Simulation summary

Formula & Symmetry & System & Theory & Result & observed \\
\hline
orthorhombic TaIrBe & Pnma & - & PBE & net moment 0.0 μB per atom & - \\
tetragonal cobalt monoxide & P4₂/mnm & transition: Néel & r²SCAN+U fit to orders, Monte Carlo & Néel temperature by the fit to orders 55 K & CoO (Fm-3m): Néel temperature 289 K (approximate) \\
orthorhombic K₂HfSb₂ & Ibam & - & PBE & volume 41 Å³ per atom & - \\
rhombohedral AgYCdTe₃ & R3m & - & r²SCAN+rVV10 & density 5.91 g/cm³; energy above competing phases 30 meV/atom; cohesive energy 3.59 eV/atom & - \\
MnPdHg8 & I4mm & - & r2SCAN & density 12.03 g/cm³; cohesive energy 1.18 eV/atom; states at Fermi level 0.29 per eV per atom & - \\
Ta3WMoC4 & R3m & - & PBE & energy of formation -0.4 eV per atom & - \\
orthorhombic Lu₄FeI₄ & Ibam & - & r²SCAN+rVV10 & volume 34 Å³ per atom & - \\
V₂CP MAX phase & - & non-spin-polarized & r2SCAN & theoretical band gap 0.0 eV & - \\
VMn3 & Fm-3m & - & r2SCAN & net moment 0.2 μB per atom & - \\
Tl2Cu2HfTe4 & C222 & - & r²SCAN+rVV10 & energy above competing phases 35 meV/atom & - \\
triclinic CuMnGa₄S₈ & P1 & - & PBEsol & volume 20 Å³ per atom & - \\
Cs2MnCrO4 & I-4 & - & PBE0 & band gap by PBE0 4.28 eV & - \\